Calculated properties

With PBEsol, we obtain for GaSc5N6 (space group Pmmm) a K0 of 213 GPa.
With LDA, we obtain for PbSr3S4 (space group Pm-3m) a K0 of 61 GPa.
With PBEsol, we obtain for WS2O (space group P6/mmm) a K0 of 103 GPa.
With SevenNet-0 (machine-learned potential), we obtain for InZn2Ni6Sc3 (space group Immm) a K0 of 120 GPa.